Calculated properties

[DFT-r2SCAN] Hf2InB (P63/mmc): volume-specific absorption cross-section σ_abs/V of a small sphere in H₂O (400–700 nm) = 16 μm²/μm³, volume-specific absorption cross-section σ_abs/V of a small sphere in H₂O (700–1350 nm) = 7.7 μm²/μm³
[r2SCAN+rVV10 shifted to the HSE06 gap] tetragonal Cd4Te2SeS (I-42m): ordinary refractive index at 589 nm = 2.74, index of refraction for c-polarized light (589 nm) = 2.80
[DFT-HSE06] rhombohedral Bi2Ag4Sr (R-3m): theoretical band gap = 0.00 eV
[DFT-r2SCAN] rhombohedral Au2Pd15Sr2 (R-3m): average Bader charge of Sr = 1.45 e, average Bader charge of Pd = -0.17 e, average Bader charge of Au = -0.17 e